Computed values

Formula	Space group	Case	Method	Remark	Result
wurtzite AlN	P63mc	S on N's site next to Zn on Al's site, charge +1, spin 1/2, about Cs symmetry, nucleus: N with 3 Al at 1.91 Å and 1 Zn at 2.14 Å, with the most spin	r2SCAN on HSE06 geometries	-	quadrupolar coupling constant C_Q for nitrogen-14 4.41 MHz; net unpaired spin inside the atomic Voronoi polyhedron 0.487 electrons
C	Fd-3m, no. 227	substitutional Ag atom (AgC), charge -2, spin 1/2, about Cs symmetry, nucleus: C with 4 C at 1.52 to 1.55 Å, 2.31 Å from the atom with the most spin	r2SCAN on HSE06 geometries	in a test radical the isotropic part was over 25% off the all-electron value	¹³C isotropic hyperfine parameter a_iso 32.7 MHz; dipolar part of the ¹³C hyperfine interaction, (A∥ − A_iso)/2 3.12 MHz
amorphous SiO2 between TaN(001) electrodes with 4.0 more O per nm²	-	interstitial O (3.3 Å into the electrode from the electrode's outer plane; nearest its centre are O at 0.0 Å, Ta at 2.0 Å and Ta at 2.0 Å) in a stack	PBEsol on r2SCAN geometries	atoms' shifts narrowly missed their lab check; one small model of the interface; includes a wider rearrangement of the stack	average initial-state Ta 4f BE shift due to the defect for 2 atoms 2.0 Å from its center 0.23 eV; defect-induced ΔE_B(Ta 4f) (initial state, one atom 2.1 Å from the defect center, lower of 2 distinct values there) -0.30 eV; defect-induced ΔE_B(Ta 4f) (initial state, one atom 2.1 Å from the defect center, higher of 2 distinct values there) -0.23 eV; initial-state N 1s binding energy shift due to the defect, for a single atom 2.3 Å from the defect centre -1.10 eV; defect-induced N 1s XPS binding energy shift in the initial-state approximation for an atom located 2.4 Å from the center of the defect, ranked 3rd of the 3 types there in descending order of value -1.15 eV; defect-induced N 1s XPS binding energy shift in the initial-state approximation for an atom located 2.4 Å from the center of the defect, ranked 2nd of the 3 types there in descending order of value -0.85 eV
a-Al₂O₃ (7.2 OH/nm²)	-	W atom (in a molecule with no bond to the surface; bonded to 6 C) of intact adsorbed W(CO)6, surface concentration Γ = 0.90 nm⁻²	r2SCAN ΔSCF on r2SCAN+rVV10 geometries	its lab check passed, but had no case like this; one small patch, and a learned potential made the glass; the surface is metastable, as it has a lower form; its calibration, in a metal, may not carry over; a bond of the surface opens; less sure for a transition metal in a compound	W 4f7/2 binding energy (referenced to the vacuum level of the adsorbate-free surface, calibrated to one measured line) 37.18 eV
shorted capacitor of polar (Pca21) ZrO2 (001) on Ti-ended TiN(111) and under Mo(110)	-	8 cation planes thick, rock-salt TiN and bcc Mo strained to fit the film, abrupt single-domain model, polarization counted from cubic fluorite, polarized toward the top interface, planes counted from the interface that the polarization points away from	r2SCAN+rVV10	not checked against measurements	g(E_F) for cation layer 1 0.22 per eV per cation; g(E_F) for cation layer 2 0.013 per eV per cation; g(E_F) for cation layer 3 0.0012 per eV per cation; g(E_F) for cation layer 4 0.00011 per eV per cation; g(E_F) for cation layer 5 5.8e-05 per eV per cation; g(E_F) for cation layer 6 0.00060 per eV per cation
monoclinic HfO2	P21/c	S on O's site next to a vacancy of O, on the O site with 3 Hf neighbours at a mean 2.08 Å and the O site with 3 Hf neighbours at a mean 2.08 Å, net spin 1 μB at charge +3 and 0 μB at charge +2, in a metastable form at charge +2	r²SCAN	it has rearranged away from the named sites; one charge is never the lowest (negative U); the host also self-traps holes; from an extrapolated curve; such barriers missed their lab check, and real ones can be far lower	classical barrier for hole capture at charge state +2 (configuration-coordinate diagram) 0.06 eV; Marcus hole-capture barrier, q = +2 0.07 eV
HfZrO4	Pc	Al on Zr's site next to La on Zr's site, polar orthorhombic phase, Hf and Zr in alternate (001) planes, charge -1, spin 1/2, about C1 symmetry, nucleus: Al with 4 O at 1.82 to 1.87 Å, part of the defect, 2.82 Å from the atom with the most spin	r2SCAN on HSE06 geometries	this charge is never the stable one; the isotropic part lacks core polarization	²⁷Al Fermi contact coupling A_iso -11.5 MHz; axial part b of the aluminum-27 hyperfine interaction (A∥ = A_iso + 2b) 0.70 MHz
Ruddlesden-Popper Sr₅Ti₄O₁₃ with 1 Sr replaced by La and 1 Ti replaced by Sc per 2 formula units	-	lowest-energy arrangement found, stress-free, space group P1, axes of the ideal Ruddlesden-Popper cell with a ≤ b	LDA	the same calculation in r2SCAN+rVV10 missed its lab check; the cell is polar, so this may be a frozen ferroelectric's response	wavenumber of the soft transverse optical phonon polarised along a 83 1/cm; soft-mode wavenumber along b 126 1/cm; soft-mode frequency ω_s in the c direction 300 1/cm; ratio of the soft-mode dielectric strength to the ionic permittivity along a 0.19; relative weight of the soft mode in the phonon part of the permittivity (E ∥ b) 0.16; soft-mode dielectric strength normalised to the sum over all polar phonons (E ∥ c) 0.23